pyroxene-type GaBiO₃
functional: hybrid DFT (HSE06)
calculated bandgap energy: 3.11 eV

CoNiBi₂O₆ [#14]
functional: hybrid DFT (HSE06)
calculated bandgap energy: 0.00 eV

Sn₂Tl₂Si₂O₇ [#164]
functional: hybrid DFT (HSE06)
calculated bandgap energy: 3.03 eV

HfNp₂K₃S₆ [#12]
functional: hybrid DFT (HSE06)
calculated bandgap energy: 0.00 eV

L10 PtFe
functional: hybrid DFT (HSE06)
calculated bandgap energy: 0.00 eV

CrIn₂F₆ [#12]
functional: hybrid DFT (HSE06)
calculated bandgap energy: 0.00 eV

Be₂MgH₆ [#72]
functional: hybrid DFT (HSE06)
calculated bandgap energy: 6.28 eV

AgMgP [#216]
functional: hybrid DFT (HSE06)
calculated bandgap energy: 0.74 eV

Mo₃RbCs₂F₁₂ [#166]
functional: r²SCAN+U
calculated bandgap energy: 3.58 eV

Mn₄La₃CaO₁₀ [#7]
functional: hybrid DFT (HSE06)
calculated bandgap energy: 1.80 eV

In₃AgSb₂Te₂ [#115]
functional: hybrid DFT (HSE06)
calculated bandgap energy: 0.45 eV

Cu3B7O13Br [F-43c]
functional: hybrid DFT (HSE06)
calculated bandgap energy: 3.13 eV

Sm₃PmCe₂N₆ [#12]
functional: hybrid DFT (HSE06)
remark: 4f levels left out
calculated bandgap energy: 0.00 eV

VCu₂KSe₄ [#40]
functional: DFT (r2SCAN)
calculated bandgap energy: 1.00 eV

Al₂GaCsCl₈ [#148]
functional: hybrid DFT (HSE06)
calculated bandgap energy: 5.42 eV

MnCdAg₂Br₆ [#146]
functional: r²SCAN+U+rVV10
calculated bandgap energy: 2.02 eV